crystal & space group & case & method & remark & result \\
\hline
CdSnTe2(11-20) surface & R-3m & 8.6 Å thick layer & PBE+D3(BJ) & doubtful: it includes the strain energy of another functional's geometry & surface energy per unit area 0.5 J m⁻² \\
Zr2Zn(101) surface & I4/mmm & 6.3 Å thick layer & GGA-PBE & - & calculated electronic band gap 0.0 eV \\